DFT results

| Formula | Space group | System | expt. | Theory | Remark | Result |
|---|---|---|---|---|---|---|
| Co3V | #139 | - | - | PBEsol | - | a-axis lattice constant 3.473 Å; c lattice constant 7.010 Å; density 8.944 g/cm³; avg. NN distance r_NN 2.456 Å; mean nearest-neighbour (NN) distance of vanadium for a coordination number of 12 2.463 Å |
| BiCd2Cl | #187 | - | - | PET-MAD-S 1.6 (machine-learned potential) | - | largest normal-mode wavenumber at the simulation cell's Brillouin-zone center 156.4 cm⁻¹ |
| SnSe2 | I-42d | - | SnSe2 (P-3m1): formation enthalpy -124.7 kJ/mol, or -0.4308 eV/atom (298 K) | LAK | doubtful: it includes the strain energy of another functional's geometry | E_form -0.35 eV per atom |
| TaS2 | - | 2D sheet, bilayer, 180° twist, S above a hollow site | - | rev-vdW-DF2 | - | electronic density of states near the Fermi level (within about 0.2 eV) 0.746 states/eV per atom |